Computed values

compound & space group & method & remark & magnetic moment per atom [μ_B/atom] \\
\hline
AlSc2Tc3 & P63/mmc, no. 194 & r²SCAN & - & 0.0 \\
Al2Ga3O12Y3 garnet & - & r²SCAN & - & 0.0 \\
MnTa3 & P4/mmm, no. 123 & r²SCAN & - & 0.0 \\
NiTe3Ti & R-3, no. 148 & r²SCAN & - & 0.0 \\
HfNbV4 & F-43m, no. 216 & r²SCAN & the magnetic order is undecided & 0.3 \\
MnFeNi6 & I4/mmm & r²SCAN & - & 1.4 \\
C3Mo4N3Ta2 & Cm, no. 8 & r²SCAN & - & 0.0 \\
S2Sb2Te & R3m, no. 160 & r²SCAN+rVV10 & - & 0.0 \\